Task: estimate the HSE06 result for P_Si-H_i in hafnium orthosilicate (HfSiO4) [I41/amd] (remark: the host may rearrange around P_Si–H_i(-6); some electrons of P_Si–H_i(-6) may be the host's own; P_Si–H_i(-6) may not be converged; some electrons of P_Si(-5) may be the host's own; P_Si(-5) may not be converged).
Answer: binding energy (energy cost of separating the pair) for P_Si (q = -5) + H_i (q = -1) ⇌ (P_Si–H_i) (q = -6) -0.17 eV

Q: What does r2SCAN+rVV10 give for the (20-1) surface plane of tantalum trisulfide (TaS3) [C2/m] (S-terminated, with S and Ta beneath)?
A: The direction-averaged surface stress (tensile positive) is 0.5 N/m.